Calculated properties

When the recoil ejection of O from the surface of clean Ru(10-10) surface after addition of 17.4 O/nm² (outermost surface O, 2-fold coordinated to Ru, kicked straight out along the normal, lateral cell area 0.92 nm², 0 K) is calculated with r2SCAN molecular dynamics (remark: this method missed its lab check on differences between elements' cohesive energies; from the kinematics of one elastic head-on hit from behind, so not a sputtering threshold), the incident He ion energy E_i at which T_max reaches the recoil threshold is 10.3 eV, the incident Ne ion energy E_i at which T_max reaches the recoil threshold is 6.66 eV, the incident Ar ion energy E_i at which T_max reaches the recoil threshold is 8.05 eV, the incident Kr ion energy E_i at which T_max reaches the recoil threshold is 12.2 eV, the incident Xe ion energy E_i at which T_max reaches the recoil threshold is 17.0 eV and the minimum incident electron energy to transfer the threshold recoil energy is 45.9 keV.
We ran r2SCAN on Si3N4 (P31c) (α-Si3N4-type structure, in shear on (11-20) along [0001], other stresses relaxed) (remark: the indices depend on the axes' setting, which may be turned 180° about c from the usual one) and found that its strain energy at 21% shear strain is 195.4 meV atom⁻¹, its strain energy at 24.5% shear strain is 263.3 meV atom⁻¹, its strain energy at 28% shear strain is 338.4 meV atom⁻¹, its strain energy at 29.8% shear strain is 377.6 meV atom⁻¹, its strain energy at 30.6% shear strain is 395.0 meV atom⁻¹ and its strain energy at 31.5% shear strain is 409.0 meV atom⁻¹.